DFT results

HSE06 run on interstitial C near the interface of SiO2 on 4H-SiC(1-100), 1.0 Å into the amorphous SiO2 from interface 2, bonded to 1 C + 1 O at charge +2, bonded to 1 C + 1 O + 1 Si at charge -2 (remark: one site in one model; one charge is only metastable; includes a wider rearrangement of the stack; the defect moves or rebonds away from this site; not converged with the cell's size; this method missed its lab check; includes rebonding) finished: E_opt(-1 → 0) above E_V of 4H-SiC = 1.92 eV, E_rel (q: -1 → 0, after the vertical transition) = 2.05 eV, configuration-coordinate difference ΔQ between the 0 and -1 charge states = 12.4 amu^½ Å